DFT results

When an O atom (bonded to 2 Ga and 1 Zn; 3.83 Å from the defect) at interstitial H (charge +1; as a hydroxyl; nearest metals Ga at 2.5 Å, Zn at 2.6 Å, In at 2.8 Å, In at 2.8 Å and In at 3.0 Å) in amorphous phase of In-Ga-Zn-O with 2:2:1 cation stoichiometry is calculated with r2SCAN (remark: such values missed their lab check; a learned potential made the glass), the ¹⁷O quadrupolar coupling constant C_Q is 4.03 MHz and the asymmetry parameter η of the electric field gradient tensor is 0.73.